Simulation summary

ZrSnO4 (space group Cmmm), Cu on Sn's site; the study of a defect (r2SCAN, against HSE06's band edges); formation energy of the defect with the Fermi level at mid-gap, under growth conditions that favour it: 2.20 eV
ZnIn2SnAs4 (space group I-42m), interstitial N; the study of a defect (r2SCAN+rVV10, against HSE06's band edges, with one trapped carrier's self-interaction removed); formation energy of the defect with the Fermi level at mid-gap, under growth conditions that favour it: 3.81 eV; interstitial formation energy at mid-gap (elemental reference): 2.78 eV